DFT results

Crystal & System & Method & Remark & Mean static electronic polarizability [Å³] \\
\hline
gaseous Ru(acac)2(cod) & name: bis(acetylacetonato)(1,5-cyclooctadiene)ruthenium & ωB97M-V without VV10//ωB97X-D3(BJ) & not checked against measurements & 39.2 \\
gaseous Ru(CO)2(tBu-dad) & name: dicarbonyl(1,4-di-tert-butyl-1,4-diazabutadiene)ruthenium & ωB97M-V without VV10//ωB97X-D3(BJ) & not checked against measurements; a ground state's spin is unsure & 31.4 \\
gaseous Hf(NMe2)3(OAc) & name: (acetato)tris(dimethylamido)hafnium & ωB97M-V without VV10//ωB97X-D3(BJ) & not checked against measurements & 26.1 \\